First-principles data

formula  system  method  remark  result
clean Mo(110) surface  reaction Ru(EtCp)2 → C14H17Ru* + H* (by C-H scission; Ru(EtCp)2 = bis(ethylcyclopentadienyl)ruthenium) at a full inhibitor layer of butanethiol (bound by BuSH → C4H9S* + ½ H2; 5.9 per nm²), less one molecule per cell,, lateral cell area 1.54 nm², under 10 Pa of gas  transition-state theory on r2SCAN+rVV10  not checked against measurements; an unconfirmed saddle; assumes that the H is carried off; the inhibitors move aside, over an unknown barrier; with estimated vibrations  log10(r_net / s⁻¹) per site at 150 °C, competing reactions neglected -12.0; log10(r_net / s⁻¹) per site at 250 °C, competing reactions neglected -10.0; log10(r_net / s⁻¹) per site at 350 °C, competing reactions neglected -8.6
amorphous Ta2O5 surface with an OH density of 4.7 nm⁻²  reaction O-H* + Hf(NO3)4 → O-Hf(NO3)3* + HNO3, lateral cell area 1.27 nm², under 10 Pa of gas  transition-state theory on optB88-vdW//r2SCAN+rVV10  r2SCAN+rVV10 missed its lab check on sticking probabilities; one patch of a glass that a learned potential made; the saddle may be that of another motion; the slab has a lower form  log10(r_net / s⁻¹) per site at 150 °C, competing reactions neglected -0.9; log10(r_net / s⁻¹) per site at 250 °C, competing reactions neglected 1.9; log10(r_net / s⁻¹) per site at 350 °C, competing reactions neglected 3.6; log10(r_net / s⁻¹) per site at 450 °C, competing reactions neglected 3.9
hydroxylated m-ZrO2(-111) with 4.5 × 10¹⁴ bridging OH/cm²  reaction [C5H13O2Si]* + Hf(NMe2)4 → NMe2* + [C5H13O2Si]Hf(NMe2)3* (Hf(NMe2)4 = tetrakis(dimethylamido)hafnium) at a full inhibitor layer of trimethoxy(propyl)silane (bound by Si(nPr)(OMe)3 + H* → SiC5H13O2* + CH4O; 2.3 per nm²), lateral cell area 1.33 nm², under 10 Pa of gas  transition-state theory on HSE06-D3(BJ)//r2SCAN+rVV10  not checked against measurements; from a constrained structure, not a true saddle; the final products' energy is unknown; with estimated vibrations  log10(r_net / s⁻¹) per site at 150 °C, competing reactions neglected -48.7; log10(r_net / s⁻¹) per site at 250 °C, competing reactions neglected -41.0; log10(r_net / s⁻¹) per site at 350 °C, competing reactions neglected -35.7
OH-terminated a-WO3 (4.1 OH/nm²) as a model for tungsten native oxide  reaction Ru(tmm)(CO)3 → Ru(tmm)(CO)2* + CO (Ru(tmm)(CO)3 = tricarbonyl(trimethylenemethane)ruthenium) at a full inhibitor layer of acetic acid (bound by AcOH + OH* → C2H3O2* + H2O; 3.4 per nm²), less one molecule per cell,, lateral cell area 1.46 nm², under 10 Pa of gas  transition-state theory on optB88-vdW//r2SCAN+rVV10  not checked against measurements; from a constrained structure, not a true saddle; one patch of a glass that a learned potential made; the separated products may be too high; with estimated vibrations  log10(r_net / s⁻¹) per site at 150 °C, competing reactions neglected -11.0; log10(r_net / s⁻¹) per site at 250 °C, competing reactions neglected -9.0; log10(r_net / s⁻¹) per site at 350 °C, competing reactions neglected -7.6
clean W(110) surface  reaction HfCpCl3 → C5H4Cl3Hf* + H* (by C-H scission; HfCpCl3 = trichloro(cyclopentadienyl)hafnium), lateral cell area 1.13 nm², under 10 Pa of gas  transition-state theory on rev-vdW-DF2//r2SCAN+rVV10  this method missed its lab check on sticking probabilities; a lower path may exist; the adsorbed molecule has a nearly broken bond; with estimated vibrations  log10(r_net / s⁻¹) per site at 150 °C, competing reactions neglected 4.1; log10(r_net / s⁻¹) per site at 250 °C, competing reactions neglected 4.1; log10(r_net / s⁻¹) per site at 350 °C, competing reactions neglected 4.1; log10(r_net / s⁻¹) per site at 450 °C, competing reactions neglected 4.0
amorphous Al2O3 surface with an OH density of 7.2 nm⁻²  reaction O-[C4H12NSi]* + WCl5 → O-WCl4* + [C4H12NSi]Cl at a full inhibitor layer of bis(dimethylamino)dimethylsilane (bound by SiMe2(NMe2)2 + H* → SiC4H12N* + C2H7N; 1.8 per nm²), less one molecule per cell,, lateral cell area 1.11 nm², under 10 Pa of gas  transition-state theory on optB88-vdW//r2SCAN+rVV10  not checked against measurements; an unconfirmed saddle; one patch of a glass that a learned potential made; other bonds change too; the slab has a lower form; with estimated vibrations  log10(r_net / s⁻¹) per site at 250 °C, competing reactions neglected 4.0; log10(r_net / s⁻¹) per site at 400 °C, competing reactions neglected 4.0; log10(r_net / s⁻¹) per site at 550 °C, competing reactions neglected 3.9
clean Ru(0001) surface  reaction HfCp(NMe2)3 → Hf(C5H5)(NMe2)2* + NMe2* (HfCp(NMe2)3 = (cyclopentadienyl)tris(dimethylamido)hafnium) at a full inhibitor layer of ethanethiol (bound by EtSH → C2H5S* + ½ H2; 6.3 per nm²), lateral cell area 1.57 nm², under 10 Pa of gas  transition-state theory on optB88-vdW//r2SCAN+rVV10  not checked against measurements; from a constrained structure, not a true saddle; the final products' energy is unknown; with estimated vibrations  log10(r_net / s⁻¹) per site at 150 °C, competing reactions neglected -66.5; log10(r_net / s⁻¹) per site at 250 °C, competing reactions neglected -55.1; log10(r_net / s⁻¹) per site at 350 °C, competing reactions neglected -47.4
amorphous SiO2 surface with an OH density of 4.1 nm⁻²  reaction AlMe3 → AlC2H6* + CH3* (AlMe3 = trimethylaluminium), lateral cell area 1.45 nm², under 10 Pa of gas  transition-state theory on optB88-vdW//r2SCAN+rVV10  r2SCAN+rVV10 missed its lab check on sticking probabilities; one patch of a glass that a learned potential made; the slab has a lower form; with estimated vibrations  log10(r_net / s⁻¹) per site at 150 °C, competing reactions neglected -20.4; log10(r_net / s⁻¹) per site at 250 °C, competing reactions neglected -16.7; log10(r_net / s⁻¹) per site at 350 °C, competing reactions neglected -14.2; log10(r_net / s⁻¹) per site at 450 °C, competing reactions neglected -12.4